Calculated properties

cubic MgO (Fm-3m), Mg-site Hf (Hf_Mg), total magnetization (μB): 1 for q = +1, 2 for q = 0 | DD-r²SCAN | total mass-weighted distortion ΔQ (+1/0) 1.31 amu^½ Å | maximum displacement of any atom between the q = +1 and q = 0 geometries 0.11 Å
baddeleyite (ZrO2), Zr-site Ba (Ba_Zr), total magnetization (μB): 2 for q = +2, 1 for q = +1 | HSE06 (remark: the same atoms are lower as another defect) | total mass-weighted distortion ΔQ (+2/+1) 2.80 amu^½ Å | maximum displacement of any atom between the q = +2 and q = +1 geometries 0.21 Å
4H-SiC (P6_3mc), O–Si defect pair (O_i–Si_C), k configuration on the C sublattice, M(q = +3) = 1 μ_B, M(q = +2) = 0 μ_B | DD-r²SCAN (remark: one charge is never the lowest (negative U)) | total mass-weighted distortion ΔQ (+3/+2) 1.43 amu^½ Å | maximum displacement of any atom between the q = +3 and q = +2 geometries 0.19 Å
ZrHfO4 (Pc), Zr-site La (La_Zr), total magnetization (μB): 3 for q = +2, 2 for q = +1 | DD-r²SCAN (remark: the same atoms are lower as another defect; the spin is unsure) | total mass-weighted distortion ΔQ (+2/+1) 3.46 amu^½ Å | maximum displacement of any atom between the q = +2 and q = +1 geometries 0.17 Å
alpha-Al2O3, W at an interstitial site (W_i), total magnetization (μB): 1 for q = +5, 0 for q = +4 | r2SCAN (remark: one charge is never the lowest (negative U); the same atoms are lower as another defect; it has rearranged away from the named sites; an unsure charge correction) | total mass-weighted distortion ΔQ (+5/+4) 4.64 amu^½ Å | maximum displacement of any atom between the q = +5 and q = +4 geometries 0.82 Å
c-Si, S–Pt defect pair (S_Si–Pt_Si), total spin moment of 1 μB in the -1 charge state and 0 μB in the -2 charge state, with a metastable structure in the -1 charge state | r2SCAN (remark: it has rearranged away from the named sites; one charge is never the lowest (negative U)) | total mass-weighted distortion ΔQ (-1/-2) 2.46 amu^½ Å | maximum displacement of any atom between the q = -1 and q = -2 geometries 0.13 Å
diamond-cubic Ge (Fd-3m), B-vacancy complex (V_Ge–B_Ge), total magnetization (μB): 0 for q = -1, 1 for q = -2 | DD-r²SCAN (remark: the spin is unsure; the pair isn't bound at some charges; depends on the cell's size) | total mass-weighted distortion ΔQ (-1/-2) 1.72 amu^½ Å | maximum displacement of any atom between the q = -1 and q = -2 geometries 0.08 Å
wurtzite AlN, N-site Se (Se_N), total magnetization (μB): 0 for q = +1, 1 for q = 0 | HISS | total mass-weighted distortion ΔQ (+1/0) 2.02 amu^½ Å | maximum displacement of any atom between the q = +1 and q = 0 geometries 0.20 Å